First-principles data

Calculations on the Bi_S defect (next to 3 Mo) in ordered W₀.₅Mo₀.₅STe [R3m] (1 out of 8) with DFT-HSE06 (remark: doubtful: it includes the strain energy of another functional's geometry) yield a substitution energy of 2.14 eV.

With DFT-r2SCAN, we obtain for the Zn_Cu defect in 2H-copper aluminum oxide (1 out of 8) a substitution energy of 0.81 eV.

With PET-OMat-S (machine-learned potential), we obtain for the Hf_Sc defect in ScZrRuCo [P4mm] (1 out of 8) a substitution energy of -0.21 eV.

With DFT-HSE06, we obtain for the Nb_Ru defect in C54 RuAl₂ (1 out of 8) (remark: doubtful: it includes the strain energy of another functional's geometry) a substitution energy of 3.41 eV.

With MACE-MPA-0 (machine-learned potential), we obtain for the Ta_Sc defect in ScNi₂Al₂ [P4/nmm] (1 out of 8) a substitution energy of 1.44 eV.

Calculations on the Ga_Al defect (site 2 of 3) in CoAl₅ [P-3m1] (1 out of 20) with TM (remark: doubtful: it includes the strain energy of another functional's geometry) yield a substitution energy of 0.11 eV.

Calculations on the P_N defect (site 2 of 3) in ordered In₀.₄Ga₀.₆N [I-4m2] (1 out of 25) with r2SCAN+rVV10 yield a substitution energy of 1.44 eV.

With optB88-vdW, we obtain for the Pd_Au defect (site 1 of 2) in AuIn₂ [P31m] (1 out of 9) (remark: doubtful: it includes the strain energy of another functional's geometry) a substitution energy of -0.59 eV.

Calculations on the Sn_Al defect (next to 2 Co and 6 Fe) in FeCoAl₂ [Pmma] (1 out of 16) with DFT-r2SCAN (remark: doubtful: the cells may be in different spin or electronic states, so their differences needn't come from the stated change) yield a substitution energy of 1.01 eV.

With DFT-PBEsol, we obtain for the Ce_Nb defect in beta-diniobium carbide (1 out of 18) a substitution energy of 2.49 eV.

Calculations on the In_Ga defect (site 8 of 8) in ordered GaAs₀.₅Sb₀.₅ [P1] (1 out of 16) with DFT (LDA) (remark: doubtful: it includes the strain energy of another functional's geometry) yield a substitution energy of 0.31 eV.

With DFT-r2SCAN, we obtain for the Zn_Cu defect in alpha-copper indium diselenide (1 out of 10) (remark: doubtful) a substitution energy of -0.06 eV.

With DFT-PBEsol, we obtain for the Hg_Al defect (site 1 of 2) in ordered In₀.₂₅Al₀.₇₅P [P-4m2] (1 out of 12) a substitution energy of 2.15 eV.

With DFT-PBEsol, we obtain for the Sc_Ta defect in tantalum disilicide [P3₂12] (1 out of 9) a substitution energy of 0.06 eV.

Calculations on the Fe_Pd defect in SrPd₃CuB [P6/mmm] (1 out of 18) with DFT-PBEsol yield a substitution energy of 1.47 eV.

With DFT-r2SCAN, we obtain for the Ta_Sc defect in Sc₂Si₃ [Fdd2] (1 out of 12) a substitution energy of 1.16 eV.

Calculations on the Zr_Hf defect (site 2 of 3) in Hf₆C₅ [R-3m] (1 out of 18) with DFT-PBEsol yield a substitution energy of 0.05 eV.

Calculations on the Ge_Sn defect in Ga₂SnBi₂ [I4/mmm] (1 out of 5) with DFT-PBEsol yield a substitution energy of 0.32 eV.

Calculations on the Cl_S defect in Y₆ZnTe₃S₂ [C2/m] (1 out of 6) with MACE-MPA-0 (machine-learned potential) yield a substitution energy of 1.26 eV.

Calculations on the Sn_As defect (site 2 of 6) in In₆GaPAs₆ [Cm] (1 out of 18) with MS-B86bl (remark: doubtful: it includes the strain energy of another functional's geometry) yield a substitution energy of 1.41 eV.

With SevenNet-0 (machine-learned potential), we obtain for the Ni_Ge defect in L12 Fe₃Ge (1 out of 8) a substitution energy of 0.88 eV.

Calculations on the Pd_Cu defect in copper(III) oxide [Fdd2] (1 out of 12) with DFT-PBEsol yield a substitution energy of 0.34 eV.

Calculations on the Al_S defect (site 2 of 3) in titanium trisulfide [P2₁/m] (1 out of 24) with vdW-DF2 (remark: doubtful: it includes the strain energy of another functional's geometry) yield a substitution energy of -0.01 eV.

Calculations on Ca substituting for Zn in Cu2ZnSnS4 [I-4] (1 in 4) with vdW-DF2 (remark: doubtful: it includes the strain energy of another functional's geometry) yield a substitution energy of -2.49 eV.

With SevenNet-0 (machine-learned potential), we obtain for Ge substituting for Te in wurtzite CdTe [P63mc] (1 in 18) a substitution energy of 1.88 eV.

Calculations on Hg substituting for Al (site 1 of 2) in Ba2Al3 [P-1] (1 in 18) with DFT-PBEsol yield a substitution energy of -0.54 eV.

With PET-MAD-S 1.6 (machine-learned potential), we obtain for Cd substituting for Au in K2AuSb [Cmcm] (1 in 8) a substitution energy of 0.41 eV.

Calculations on Ga substituting for Al (site 2 of 3) in InAl3N2P2 [P3m1] (1 in 12) with DFT-PBEsol yield a substitution energy of 1.05 eV.

With PET-OMat-S (machine-learned potential), we obtain for the Si_In defect in ordered In₀.₅Ga₀.₅Sb [C222] (1 out of 8) a substitution energy of 0.94 eV.

With DFT-r2SCAN, we obtain for the Zr_La defect in LaIrAl₃ [I4mm] (1 out of 5) a substitution energy of 0.97 eV.

With DFT (LDA), we obtain for Ru substituting for Fe in UFe2P2 [I4/mmm] (1 in 10) (remark: doubtful) a substitution energy of 0.63 eV.

With MACE-MPA-0 (machine-learned potential), we obtain for the Zr_Ta defect in TaNb₂Ru₅ [Pbam] (1 out of 4) a substitution energy of 0.18 eV.